Calculated properties

the (001) Mo5 Nb6 Rh1 surface (space group No. 71) (20.3 Å film) was studied in DFT-HSE06, where its density of states within about 0.2 eV of the Fermi level equals 0.562 states/eV per atom.
Within SG4, the (100) Cu1 Ge2 La1 Ni1 surface (space group No. 119) (4.2 Å film) (remark: doubtful) is found to have a density of states within about 0.2 eV of the Fermi level of 0.766 states/eV per atom.
The (100) surface of MgLaCu2Al (space group I-4m2) (6.2 Å film) was studied in DFT-PBEsol (remark: doubtful), where its density of states within about 0.2 eV of the Fermi level equals 0.893 states/eV per atom.
the (110) Al2 Mn1 Ti1 surface (space group No. 123) (3.9 Å film) was studied in SOGGA, where its density of states within about 0.2 eV of the Fermi level equals 1.206 states/eV per atom, its spin polarisation near the Fermi level equals -45.27 % and its largest spin moment on one atom equals 3.452 μB.
Within DFT-PBEsol, the (100) surface of Pt2NiZn (space group I4/mmm) (5.8 Å film) is found to have a density of states within about 0.2 eV of the Fermi level of 1.045 states/eV per atom, a spin polarisation near the Fermi level of -31.75 % and a largest spin moment on one atom of 0.571 μB.
The (010) surface of TiCoAl4 (space group Amm2) (5.9 Å film) was studied in DFT (LDA), where its density of states within about 0.2 eV of the Fermi level equals 0.877 states/eV per atom.
Within DFT-PBEsol, C1 Fe2 Si2 Tb2 (space group No. 12) is found to have a density of states within about 0.2 eV of the Fermi level of 1.981 states/eV per atom, a spin polarisation near the Fermi level of -76.25 % and a largest spin moment on one atom of 5.910 μB.
the (001) Nb1 Pd8 Ti2 surface (space group No. 12) (12.0 Å film) was studied in mBEEF, where its density of states within about 0.2 eV of the Fermi level equals 0.557 states/eV per atom.
Within DFT-HSE06, the (010) surface of Ta2Ni2GeSi (space group Pmc21) (7.1 Å film) is found to have a density of states within about 0.2 eV of the Fermi level of 0.482 states/eV per atom.
the (101) Co1 P1 Ta4 surface (space group No. 124) (3.8 Å film) was studied in HSEsol, where its density of states within about 0.2 eV of the Fermi level equals 0.582 states/eV per atom.
Within HISS+SOC, the (110) Fe1 Mo1 V2 surface (space group No. 225) (4.1 Å film) is found to have a density of states within about 0.2 eV of the Fermi level of 0.739 states/eV per atom.
Zr2TaGe2 (space group P4/mbm) was studied in WC, where its density of states within about 0.2 eV of the Fermi level equals 0.438 states/eV per atom.
Within HSEsol, Ag1 In1 La4 (space group No. 123) is found to have a density of states within about 0.2 eV of the Fermi level of 0.944 states/eV per atom.
The (101) surface of Rh5Cu (space group P4/mmm) (7.8 Å film) was studied in r2SCAN+SOC, where its density of states within about 0.2 eV of the Fermi level equals 1.496 states/eV per atom.
Within HISS, the (11-20) surface of PdAuBi6 (space group R-3) (7.0 Å film) is found to have a density of states within about 0.2 eV of the Fermi level of 0.222 states/eV per atom.
Within DFT-HSE06, a (001) film of ZrMnGe (about 14 Å thick (on the ordered crystal's own axes), with Ti for the outermost Zr) is found to have a density of states within about 0.2 eV of the Fermi level of 0.313 states/eV per atom.